Computed values

We ran PBEsol+D4+SOC on the tetragonal perovskite cesium strontium chloride (1 0 0) surface (11.6 Å film) and found that its VBM depth below vacuum is 6.78 eV.
We ran hybrid DFT (HSE06) on the Li4SeO5 (0 0 1) surface [C2/c, no. 15] (3.9 Å film) and found that its VBM depth below vacuum is 6.54 eV.
When the Ga2InN2As (1 0 0) surface [Imm2, no. 44] (3.4 Å film) is calculated with hybrid DFT (HSE06), the VBM depth below vacuum is 4.70 eV.
We ran hybrid DFT (HSE06) on the KCl2 (0 1 0) surface [C2/m, no. 12] (4.3 Å film) and found that its VBM depth below vacuum is 7.15 eV.
When a 2D sheet of CdAg2P2S6 [C2/c, no. 15] (1 layer) is calculated with r2SCAN+D4, the VBM depth below vacuum is 6.29 eV.
We ran r2SCAN+rVV10 on the CrNa2F4 (0 1 0) surface [P21/c, no. 14] (4.7 Å film) and found that its VBM depth below vacuum is 3.36 eV.
When a 2D sheet of WSTe is calculated with HISS+SOC, the VBM depth below vacuum is 5.13 eV.
When a 2D sheet of InSb5Se4Te5 is calculated with DFT (r2SCAN) (remark: doubtful), the VBM depth below vacuum is 5.15 eV.
When the Cu2TlCsCl4 (0 1 0) surface [I222, no. 23] (4.0 Å film) is calculated with DFT (PBEsol), the VBM depth below vacuum is 5.54 eV.
When the (1 0 0) facet of silver gallium telluride (AgGaTe2) [P21/c, no. 14] (7.6 Å film) is calculated with BEEF-vdW, the VBM depth below vacuum is 5.19 eV.
When the (111) surface of Cs2CeI6 [Fm-3m] (20.3 Å film) is calculated with SCAN+rVV10, the VBM depth below vacuum is 6.01 eV.
When the CaSrGe (1 0 0) surface [P4/nmm, no. 129] (17.1 Å film) is calculated with LAK, the VBM depth below vacuum is 2.97 eV.